{"formula": "HfPbSi2O8 (100) surface", "sg": "Pmma", "xc": "r²SCAN+rVV10", "semilocal ionisation energy [eV]": 8.23, "semilocal electron affinity [eV]": 6.27}
{"formula": "Ba2ScO3I", "sg": "P4/nmm", "case": "(001) surface", "xc": "r²SCAN+rVV10", "semilocal ionisation energy [eV]": 6.78, "semilocal electron affinity [eV]": 3.22}
{"formula": "MgTeO3 (magnesium tellurite)", "sg": "R-3", "case": "(0001) facet", "xc": "r²SCAN+rVV10", "semilocal ionisation energy [eV]": 5.28, "semilocal electron affinity [eV]": 1.64}
{"formula": "CuAlS2 (copper aluminum sulfide)", "sg": "P-4m2", "case": "(001) facet, against: water", "xc": "r²SCAN+rVV10", "semilocal ionisation energy [eV]": 4.84, "semilocal electron affinity [eV]": 2.79}
{"formula": "LaLuAl2O6", "sg": "R3", "case": "(11-20) surface, against: SiC", "xc": "DFT (r2SCAN)", "semilocal ionisation energy [eV]": 6.84, "semilocal electron affinity [eV]": 1.28}
{"formula": "B2 thallous chloride (100) surface", "xc": "r²SCAN+rVV10", "semilocal ionisation energy [eV]": 4.93, "semilocal electron affinity [eV]": 2.57}
{"formula": "ZrNF (zirconium nitride fluoride)", "sg": "P21/c", "case": "(100) facet", "xc": "r²SCAN+rVV10", "semilocal ionisation energy [eV]": 5.84, "semilocal electron affinity [eV]": 3.27}
{"formula": "SbOF3 (100) surface", "sg": "Cmc21", "xc": "r²SCAN+rVV10", "semilocal ionisation energy [eV]": 10.25, "semilocal electron affinity [eV]": 6.83}
{"formula": "Ta2ThO4N2 (20-1) surface", "sg": "C2/m", "xc": "r²SCAN+rVV10", "semilocal ionisation energy [eV]": 6.53, "semilocal electron affinity [eV]": 3.69}
{"formula": "TaPbF9 (010) surface", "sg": "C2/c", "xc": "r²SCAN+rVV10", "semilocal ionisation energy [eV]": 10.40, "semilocal electron affinity [eV]": 8.77}
{"formula": "TlLiRb2Cl6 (111) surface", "sg": "Fm-3m", "xc": "r²SCAN+rVV10", "semilocal ionisation energy [eV]": 7.05, "semilocal electron affinity [eV]": 4.94}
{"formula": "ScOCl (scandium oxychloride)", "sg": "R-3m", "case": "(0001) facet", "xc": "DFT (r2SCAN)", "semilocal ionisation energy [eV]": 8.25, "semilocal electron affinity [eV]": 4.24}
{"formula": "Zn5Bi2Si4F36 (0001) surface", "sg": "P-3", "xc": "r²SCAN+rVV10", "semilocal ionisation energy [eV]": 10.78, "semilocal electron affinity [eV]": 7.35}
{"formula": "MoNbO5Cl (012) surface", "sg": "Pm", "xc": "r²SCAN+rVV10", "semilocal ionisation energy [eV]": 8.27, "semilocal electron affinity [eV]": 6.12}
{"formula": "K2Mg(CO3)2 (potassium magnesium carbonate)", "sg": "R-3m", "case": "(0001) facet", "xc": "r²SCAN+rVV10", "semilocal ionisation energy [eV]": 3.60, "semilocal electron affinity [eV]": -1.35}
{"formula": "Na2PdCl6", "sg": "P21/c", "case": "(101) surface", "xc": "r²SCAN+rVV10", "semilocal ionisation energy [eV]": 7.54, "semilocal electron affinity [eV]": 5.70}
{"formula": "MgHgGeS4", "sg": "I-4", "case": "(110) surface, against: ZnO", "xc": "r²SCAN+rVV10", "semilocal ionisation energy [eV]": 6.73, "semilocal electron affinity [eV]": 4.70}
{"formula": "InBeF5 (11-2) surface", "sg": "C2/c", "case": "against: InP", "xc": "r²SCAN+rVV10", "semilocal ionisation energy [eV]": 10.90, "semilocal electron affinity [eV]": 4.65}
{"formula": "InTlCl6 (001) surface", "sg": "C2", "xc": "r²SCAN+rVV10", "semilocal ionisation energy [eV]": 8.36, "semilocal electron affinity [eV]": 5.55}
{"formula": "CrInO4Cl (20-1) surface", "sg": "C2/m", "xc": "r²SCAN+rVV10", "semilocal ionisation energy [eV]": 8.25, "semilocal electron affinity [eV]": 5.71}
{"formula": "Tl3PS4 (thallium tetrathiophosphate)", "sg": "I-43m", "case": "(110) facet, atoms: as cut", "xc": "r²SCAN+rVV10", "semilocal ionisation energy [eV]": 4.05, "semilocal electron affinity [eV]": 2.03}
{"formula": "r-boron nitride (11-20) surface", "case": "atoms: as cut", "experiment": "BN (cubic, F-43m): electron affinity -0.3 eV", "xc": "r²SCAN+rVV10", "semilocal ionisation energy [eV]": 6.96, "semilocal electron affinity [eV]": 2.30}
{"formula": "CdYNaF6 (11-20) surface", "sg": "P3", "case": "against: GaAs", "xc": "r²SCAN+rVV10", "semilocal ionisation energy [eV]": 9.16, "semilocal electron affinity [eV]": 3.07}
{"formula": "AlInZnSe4 (001) surface", "sg": "I-4", "xc": "r²SCAN+rVV10", "semilocal ionisation energy [eV]": 5.92, "semilocal electron affinity [eV]": 4.05}